{"compound": "Zr6RuSi2", "space_group": "P-62m", "method": "SCAN", "density of states within about 0.2 eV of the Fermi level [states/eV per atom]": 1.067}
{"compound": "cubic BaFeO₃", "space_group": "Pm-3m", "system": "+2.4% uniaxial strain along [001]", "method": "LDA+U", "density of states within about 0.2 eV of the Fermi level [states/eV per atom]": 0.341, "spin polarisation near the Fermi level [%]": 13.28, "largest spin moment on one atom [μB]": 3.785}
{"compound": "CaLaZn", "space_group": "I4mm", "system": "+1.6% uniaxial strain along [100]", "method": "PBEsol+D3", "density of states within about 0.2 eV of the Fermi level [states/eV per atom]": 0.915, "mean Fermi velocity [10⁵ m/s]": 2.616}
{"compound": "Cu3InSe6", "space_group": "Cmmm", "method": "LDA", "density of states within about 0.2 eV of the Fermi level [states/eV per atom]": 0.692}
{"compound": "SrTlO₃", "space_group": "Pm-3m", "system": "on the lattice of BaTlO3", "method": "PBEsol", "density of states within about 0.2 eV of the Fermi level [states/eV per atom]": 0.423, "shear modulus (Hill average) [GPa]": 41.91, "Young's modulus (Hill average) [GPa]": 108.3, "elastic constant C11 [GPa]": 174.8, "elastic constant C12 [GPa]": 42.50, "elastic constant C44 [GPa]": 30.61}
{"compound": "TiNi2Al", "space_group": "Fm-3m", "system": "+0.8% biaxial strain in the (001) plane", "method": "PBEsol", "density of states within about 0.2 eV of the Fermi level [states/eV per atom]": 0.856, "mean Fermi velocity [10⁵ m/s]": 2.969, "energy relative to the unstrained cell [meV/atom]": 1.018, "mean in-plane stress, positive in tension [GPa]": 1.490}
{"compound": "Ni₃InSn₃", "space_group": "Cm", "method": "r2SCAN", "density of states within about 0.2 eV of the Fermi level [states/eV per atom]": 0.453}
{"compound": "Nb₃CuFe₂", "space_group": "P4/mmm", "method": "PBEsol", "remark": "doubtful: it relaxed to a cell whose proportions differ from the given one's by over 8%", "density of states within about 0.2 eV of the Fermi level [states/eV per atom]": 1.029, "spin polarisation near the Fermi level [%]": 32.68, "largest spin moment on one atom [μB]": 0.994}